Computed values

Ca2Co2Si2C (C2/m) was studied in r2SCAN, where its mean Bader charge (Ca) equals 1.37 e, its mean Bader charge (Co) equals -0.35 e, its mean Bader charge (Si) equals -0.45 e and its mean Bader charge (C) equals -1.14 e. Ba5Bi2OS (P4/mmm) was studied in r2SCAN+rVV10, where its mean Bader charge (Ba) equals 1.33 e, its mean Bader charge (Bi) equals -1.84 e, its mean Bader charge (O) equals -1.48 e and its mean Bader charge (S) equals -1.52 e. SrTlIO₆ (P312, No. 149) was studied in r2SCAN, where its mean Bader charge (Tl) equals 1.68 e, its mean Bader charge (Sr) equals 1.72 e, its mean Bader charge (I) equals 3.62 e and its mean Bader charge (O) equals -1.17 e. Within r2SCAN+U, GaCrVO6 (P42nm) is found to have a mean Bader charge (Ga) of 2.05 e, a mean Bader charge (Cr) of 2.11 e, a mean Bader charge (V) of 2.42 e and a mean Bader charge (O) of -1.10 e. RhCuKF₆ (Imma, No. 74) was studied in r2SCAN+U, where its mean Bader charge (K) equals 0.94 e, its mean Bader charge (Cu) equals 1.47 e, its mean Bader charge (Rh) equals 1.68 e and its mean Bader charge (F) equals -0.68 e. Ba2TeBr2F (Ibam) was studied in r2SCAN+rVV10, where its mean Bader charge (Ba) equals 1.56 e, its mean Bader charge (Te) equals -0.69 e, its mean Bader charge (Br) equals -0.78 e and its mean Bader charge (F) equals -0.86 e. BiRaLiSe₃ (P2₁/m, No. 11) was studied in r2SCAN+rVV10, where its mean Bader charge (Li) equals 0.87 e, its mean Bader charge (Ra) equals 1.50 e, its mean Bader charge (Bi) equals 1.19 e and its mean Bader charge (Se) equals -1.18 e. Within r2SCAN, Ti₃Si (P4₂/n, No. 86) is found to have a mean Bader charge (Ti) of 0.77 e and a mean Bader charge (Si) of -2.30 e. Within r2SCAN, TiTa2Pt (P42/mmc) is found to have a mean Bader charge (Ti) of 1.11 e, a mean Bader charge (Ta) of 0.62 e and a mean Bader charge (Pt) of -2.35 e. Within r2SCAN, Pd₂LiO₄ (Imma, No. 74) is found to have a mean Bader charge (Li) of 0.91 e, a mean Bader charge (Pd) of 1.38 e and a mean Bader charge (O) of -0.92 e. C₁₆H₁₆N₂O₂ (P1̄, No. 2) was studied in r2SCAN+rVV10, where its mean Bader charge (C) equals 0.18 e, its mean Bader charge (H) equals 0.07 e, its mean Bader charge (O) equals -1.16 e and its mean Bader charge (N) equals -0.85 e. Within r2SCAN+U+rVV10, TiPuCl₆ (C2/m, No. 12) is found to have a mean Bader charge (Pu) of 2.05 e, a mean Bader charge (Ti) of 1.93 e and a mean Bader charge (Cl) of -0.66 e. Within r2SCAN+U, V₄CrFeO₁₂ (C2, No. 5) is found to have a mean Bader charge (Fe) of 1.96 e, a mean Bader charge (Cr) of 1.95 e, a mean Bader charge (V) of 2.25 e and a mean Bader charge (O) of -1.07 e. Sr2NiZn3Ge4 (P-4m2) was studied in r2SCAN, where its mean Bader charge (Sr) equals 1.38 e, its mean Bader charge (Ni) equals -0.27 e, its mean Bader charge (Zn) equals 0.01 e and its mean Bader charge (Ge) equals -0.63 e. Mg5IrPt4 (P4/mmm) was studied in r2SCAN, where its mean Bader charge (Mg) equals 1.63 e, its mean Bader charge (Ir) equals -1.73 e and its mean Bader charge (Pt) equals -1.60 e. Within r2SCAN, BaLaAg4 (Pmmm) is found to have a mean Bader charge (Ba) of 1.23 e, a mean Bader charge (La) of 1.52 e and a mean Bader charge (Ag) of -0.69 e.